Within r²SCAN+rVV10, CaCdGa (space group Pnma) is found to have a rigidity modulus of 34 GPa and a Young modulus of 85 GPa.
Within r2SCAN meta-GGA, CuZn3InS5 (space group Cm) is found to have a rigidity modulus of 31 GPa and a Young modulus of 82 GPa.
Within r2SCAN meta-GGA, Ca3In2O6 (space group Pmc2_1) is found to have a rigidity modulus of 57 GPa and a Young modulus of 150 GPa.
LiAlGeSe4 (space group I-4) was studied in r²SCAN+rVV10, where its rigidity modulus equals 18 GPa and its Young modulus equals 46 GPa.
Within r²SCAN+rVV10, In5Se8 (space group F-43m) is found to have a rigidity modulus of 9 GPa and a Young modulus of 24 GPa.
Within r2SCAN meta-GGA, SrAu5In (space group I-4m2) is found to have a rigidity modulus of 20 GPa and a Young modulus of 58 GPa.
Within r2SCAN meta-GGA, SrZnSnSe4 (space group Ama2) is found to have a rigidity modulus of 19 GPa and a Young modulus of 47 GPa.
CuMg2Nb2O8 (space group C2/c) was studied in r2SCAN meta-GGA, where its rigidity modulus equals 62 GPa and its Young modulus equals 163 GPa.
Within r²SCAN+rVV10, YIn3S6 (space group P2_1/m) is found to have a rigidity modulus of 32 GPa and a Young modulus of 85 GPa.
Within r²SCAN+rVV10, BaZr(AsO4)2 (space group C2/m) is found to have a rigidity modulus of 34 GPa and a Young modulus of 83 GPa.
Within r2SCAN meta-GGA, Ru2Rh3 (space group C2/m) is found to have a rigidity modulus of 189 GPa and a Young modulus of 469 GPa.
Ti3N2 (space group R-3c) was studied in r²SCAN+rVV10, where its rigidity modulus equals 147 GPa and its Young modulus equals 367 GPa.
YNiBN (space group P4/nmm) was studied in r²SCAN+rVV10, where its rigidity modulus equals 116 GPa and its Young modulus equals 290 GPa.
spinel MnRh2O4 was studied in r²SCAN+rVV10, where its rigidity modulus equals 49 GPa and its Young modulus equals 136 GPa.
LaMgSi (space group I4/mmm) was studied in r2SCAN meta-GGA, where its rigidity modulus equals 42 GPa and its Young modulus equals 102 GPa.
Within r²SCAN+rVV10, Sc2Nb3Ge3 (space group Amm2) is found to have a rigidity modulus of 83 GPa and a Young modulus of 209 GPa.
PrMgGe (space group P4/nmm) was studied in r2SCAN meta-GGA, where its rigidity modulus equals 45 GPa and its Young modulus equals 109 GPa.
La4Al2O (space group I4/mmm) was studied in r²SCAN+rVV10, where its rigidity modulus equals 22 GPa and its Young modulus equals 57 GPa.
luzonite-type In0.25Ga0.75As was studied in r2SCAN meta-GGA, where its rigidity modulus equals 41 GPa and its Young modulus equals 102 GPa.
Ba2Mg2Al15 (space group R-3m) was studied in r²SCAN+rVV10, where its rigidity modulus equals 35 GPa and its Young modulus equals 89 GPa.
SiPN3 (space group Cc) was studied in r2SCAN meta-GGA, where its rigidity modulus equals 117 GPa and its Young modulus equals 277 GPa.
Cu2CdGeTe2Se2 (space group Fmm2) was studied in r²SCAN+rVV10, where its rigidity modulus equals 23 GPa and its Young modulus equals 61 GPa.
Within r2SCAN meta-GGA, Rb6Si2O7 (space group P2_1/c) is found to have a rigidity modulus of 20 GPa and a Young modulus of 52 GPa.
Within r2SCAN meta-GGA, Fe3CoGa (space group Cm) is found to have a rigidity modulus of 79 GPa and a Young modulus of 204 GPa.